Compound, System, Theory, Remark, Thermochemical threshold at 0 K [eV]
gas-phase negative ion formation via e⁻ + PF4 → PF3 + F⁻, -, PBE0-D3(BJ)//ωB97X-D3(BJ), not checked against measurements, -0.75
"dissociative (e,2e) reaction of gas-phase SbHF leading to neutral SbF and the H⁺ ion", -, ωB97M-V//ωB97X-D3(BJ), not checked against measurements, 16.01
electron-attachment-induced CF3 loss from gas-phase Ta(CF3)Cl4 giving TaCl4⁻, -, ωB97M-V//ωB97X-D3(BJ), not checked against measurements; a ground state's spin is unsure, 0.19
gas-phase ion-pair formation e⁻ + SeMe(iPr) → SeMe⁻ + iPr⁺ + e⁻, -, CCSD(T)//ωB97X-D3(BJ), not checked against measurements, 8.25
gas-phase dipolar dissociation e⁻ + SeO → Se⁺ + O⁻ + e⁻, -, r2SCAN-D4//ωB97X-D3(BJ), not checked against measurements, 12.95
the gas-phase ion-pair formation e⁻ + MoF3Cl3 → MoF3Cl2⁺ + Cl⁻ + e⁻, -, r2SCAN-D4//ωB97X-D3(BJ), not checked against measurements, 7.72
gas-phase dissociative electron attachment e⁻ + SnMe3(OAc) → SnMe3 + OAc⁻, -, ωB97M-V//ωB97X-D3(BJ), not checked against measurements, 0.99
the gas-phase ion-pair formation e⁻ + BH2(OiPr) → BH2⁻ + OiPr⁺ (rearranged) + e⁻, -, PBE0-D3(BJ)//ωB97X-D3(BJ), not checked against measurements; a ground state's spin is unsure, 11.13
electron-capture-induced dissociation of vapor-phase Cu(NH2) into NH2 and Cu⁻, -, PBE0-D3(BJ)//ωB97X-D3(BJ), not checked against measurements, 1.30
ion-pair production in the gas phase (e + Ta(OH)3 → Ta(OH)2⁺ + OH⁻ + e), -, r2SCAN-D4//ωB97X-D3(BJ), not checked against measurements; a ground state's spin is unsure, 10.40
gas-phase dissociative ionization e⁻ + benzotriazole → C6H4N3 (SMILES c1ccc2c(c1)[N]N=N2) + H⁺ + 2 e⁻, -, B2GP-PLYP-D3(BJ)//ωB97X-D3(BJ), this method's mean absolute error is over its lab check's limit; spin-contaminated, 18.18
gas-phase dissociative ionization e⁻ + GeMe(OMe) → Ge(OMe) + CH3⁺ + 2 e⁻, -, B2GP-PLYP-D3(BJ)//ωB97X-D3(BJ), not checked against measurements, 12.52
the gas-phase dissociative electron attachment e⁻ + ZnCl2(NMe3) → ZnCl(NMe3)⁻ (as loosely held pieces) + Cl, -, B2GP-PLYP-D3(BJ)//ωB97X-D3(BJ), not checked against measurements, 3.13
gas-phase dissociative ionization e⁻ + EtNH2 → CH2NH2⁺ + CH3 + 2 e⁻, parent molecule: ethylamine, B2GP-PLYP-D3(BJ)//ωB97X-D3(BJ), this method's mean absolute error is over its lab check's limit, 9.62
dissociative electron attachment to gas-phase ZnFCl yielding ZnF⁻ + Cl, -, B2GP-PLYP-D3(BJ)//ωB97X-D3(BJ), not checked against measurements, 2.39
"dissociative (e,2e) reaction of gas-phase GeH3F leading to neutral GeH3 and the F⁺ ion", -, CCSD(T)//ωB97X-D3(BJ), not checked against measurements, 22.71